{"compound": "In4As3Sb", "space_group": "P3m1", "method": "DFT (PBE)", "theoretical band gap [eV]": 0.0}
{"compound": "D03 GaFe3", "space_group": "Fm-3m", "method": "DFT (r2SCAN)", "theoretical band gap [eV]": 0.0}